DFT results

1. HgC4N3H5Cl2 (P21/m): r2SCAN+rVV10 mean Bader charge (Hg) 0.95 e, mean Bader charge (C) 0.69 e, mean Bader charge (N) -1.30 e, mean Bader charge (H) 0.26 e, mean Bader charge (Cl) -0.56 e
2. CaPdAuGe (P4/nmm): r2SCAN width of hyperbolic range 0.00 eV, mean interband ε2 from 800 to 2500 nm 26
3. KGdPo$_{2}$ (R-3m): r2SCAN+rVV10 hole mass (in the ab plane) 0.38 m_e, hole mass (along c) 2.1 m_e
4. C12H12Br4N2O4 (C2/c): r2SCAN+rVV10 hole mass (along b) 1.2 m_e, hole mass (along c) 2.2 m_e